## Ba4SrH4(CN2)3 in R-3m
r2SCAN results
formation energy per atom: -0.82 eV/atom

## Ru₄Ta₅O₁₈ in P4₂/mnm
r2SCAN results
formation energy per atom: -2.35 eV/atom

## V3S4 in P63/m
r2SCAN results
formation energy per atom: -1.26 eV/atom

## CuGaHfS₃ in Cmcm
r²SCAN+rVV10 results
formation energy per atom: -1.02 eV/atom

## Li₇TaO₆ in R3
r²SCAN+rVV10 results
formation energy per atom: -2.41 eV/atom

## ordered BeGe₀.₅Si₃.₅O₉ in P1
r2SCAN results
formation energy per atom: -2.85 eV/atom

## Ni2Se in P4/nmm
revTPSS results
formation energy per atom: -0.01 eV/atom

## Co₂NbAl in P6₃/mmc
r2SCAN results
formation energy per atom: -0.29 eV/atom